Calculated properties

formula & case & functional & result \\
\hline
Al(CH3CH(CH2)CH3)2(iPr-amd) adsorbed on Al-terminated θ-CuAl2(001) & iPr-amd: N,N'-diisopropylacetamidinate & rev-vdW-DF2 & longest Al-C bond length within the adsorbate 2.37 Å; longest C-C bond length within the adsorbate 1.54 Å; Al-N bond length within the adsorbate 1.95 Å; longest C-N bond length within the adsorbate 1.46 Å \\
Al(acac)(CH3)2* on Al/Sc-terminated Al3Sc(111) & acac: acetylacetonate & rev-vdW-DF2 & longest Al-C bond length within the adsorbate 2.12 Å; longest C-C bond length within the adsorbate 1.52 Å; longest C-O bond length within the adsorbate 1.54 Å \\
Al(CH2CHCH2) on Al/Co-terminated CoAl(110) & - & rev-vdW-DF2 & longest Al-C bond length within the adsorbate 2.46 Å; longest C-C bond length within the adsorbate 1.50 Å \\